DFT results

According to LDA, HfNbMn2 in No. 123 has a density of states within about 0.2 eV of the Fermi level of 0.892 states/eV per atom, a mean Fermi velocity of 3.350 10⁵ m/s and a largest spin moment on one atom of 0.000 μB.
According to r²SCAN, HgZn3STe3 in No. 156 (ε_biax = +2.4% in the (10-10) plane) has a volume of 28.6 Å³ per atom.
According to r²SCAN, damiaoite (PtIn2) (+1.5% axial strain in the [110] direction) has a density of 10.68 g/cm³, a mean distance to the nearest neighbour of 2.769 Å, a shortest distance from In to its first shell of neighbours of 2.769 Å, a longest distance from In to its first shell of neighbours of 2.788 Å and a mean transverse strain of -0.524 %. When unstrained PtIn2 (damiaoite, Fm-3m) is measured, the density is 10.94 g/cm³.
At the LDA level, Cu2Al2S2TeSe in No. 1 shows a hole mass (harmonic mean over directions) of 0.388 m_e and an energy of mixing from CuAlSTe and CuAlSSe in the Cc structure of 8.365 meV/atom.